Calculated properties

Within r²SCAN+rVV10, Ca(001) on NaCl(110) (rock salt structure) (remark: this method failed a lab check: a work of adhesion's change between two substrates) is found to have a work of separation of 0.450 J/m2, a work of adhesion W<sub>ad</sub> (at most 2γ_metal) of 0.451 J/m2 and a wetting angle of 100 deg.

Fm-3m Au(100) on P63/mmc YCuO2(11-20) was studied in r²SCAN+rVV10 (remark: this method failed a lab check: work of separation), where its work of separation equals 1.16 J/m2.

TiSi<sub>2</sub>(010) (Fddd) with a Ta<sub>2</sub>C(0001) (P-3m1) overlayer, lattice match 3 was studied in r²SCAN+rVV10, where its work of separation equals 4.34 J/m2, its closest atomic contact across the interface equals 2.57 Å and its work function of Ta<sub>2</sub>C minus that of TiSi<sub>2</sub> equals 0.677 eV.

Cu(100) (Fm-3m) with a Pm(0001) (P6<sub>3</sub>/mmc) overlayer, lattice match 4 was studied in r²SCAN+rVV10, where its work of separation equals 2.74 J/m2, its closest atomic contact across the interface equals 2.69 Å and its work function of Pm minus that of Cu equals -1.27 eV.

Within r²SCAN+rVV10, Fm-3m Pd(111) on P63/mmc MnTe(0001) (remark: this method failed a lab check: work of separation) is found to have a work of separation of 2.30 J/m2.

MoSe<sub>2</sub>(0001) (P6<sub>3</sub>/mmc) with a BaF<sub>2</sub>(111) (Fm-3m) overlayer was studied in r²SCAN+rVV10, where its work of separation equals 0.270 J/m2, its closest atomic contact across the interface equals 3.02 Å and its dipole-induced potential shift at the interface equals -0.00356 eV.

Within r²SCAN+rVV10, CuGaS<sub>2</sub>(101) (I-42d) with a Li<sub>2</sub>AgSb(110) (F-43m) overlayer is found to have a work of separation of 0.946 J/m2, a closest atomic contact across the interface of 2.25 Å and a dipole-induced potential shift at the interface of -1.30 eV.

Mg(10-10) (P6<sub>3</sub>/mmc) with a WP<sub>2</sub>(010) (Cmc2<sub>1</sub>) overlayer was studied in r²SCAN+rVV10, where its work of separation equals 1.73 J/m2, its closest atomic contact across the interface equals 2.50 Å and its work function of WP<sub>2</sub> minus that of Mg equals 1.23 eV.

Al(100) (Fm-3m) with an IrSi(011) (Pnma) overlayer was studied in r²SCAN+rVV10, where its work of separation equals 2.68 J/m2, its closest atomic contact across the interface equals 2.38 Å and its work function of IrSi minus that of Al equals 0.512 eV.

Cmcm CaAg(001) on Fm-3m CoSi2(111) was studied in r²SCAN+rVV10, where its work of separation equals 2.23 J/m2, its closest atomic contact across the interface equals 2.49 Å and its work function of CaAg minus that of CoSi<sub>2</sub> equals -2.01 eV.

Within r²SCAN+rVV10, NiB(111) (Cmcm) with a TmTl(110) (Pm-3m) overlayer is found to have a work of separation of 2.95 J/m2, a closest atomic contact across the interface of 2.43 Å and a work function of TmTl minus that of NiB of -1.50 eV.

F-43m CdTe(110) on P63/mmc GaSe(0001) was studied in r²SCAN+rVV10, where its work of separation equals 0.171 J/m2, its closest atomic contact across the interface equals 3.76 Å and its dipole-induced potential shift at the interface equals 0.0531 eV.

Fm-3m TaC(100) on P-3m1 HfSe2(0001) was studied in r²SCAN+rVV10 (remark: this method failed a lab check: work of separation), where its work of separation equals 0.871 J/m2.

Al<sub>2</sub>O<sub>3</sub>(0001) (R-3c) with an InAs(111)A (F-43m) overlayer was studied in r²SCAN+rVV10, where its work of separation equals 1.07 J/m2, its closest atomic contact across the interface equals 2.43 Å and its dipole-induced potential shift at the interface equals 0.752 eV.

Within r²SCAN+rVV10, InGaO<sub>3</sub>(11-20) (P6<sub>3</sub>/mmc) with a ZnSe(110) (F-43m) overlayer is found to have a work of separation of 0.834 J/m2, a closest atomic contact across the interface of 1.93 Å and a dipole-induced potential shift at the interface of 1.00 eV.

Nb<sub>3</sub>Ge(111) (Pm-3n) with a DyH<sub>2</sub>(111) (Fm-3m) overlayer was studied in r²SCAN+rVV10, where its work of separation equals 2.49 J/m2, its closest atomic contact across the interface equals 1.99 Å and its work function of DyH<sub>2</sub> minus that of Nb<sub>3</sub>Ge equals -0.991 eV.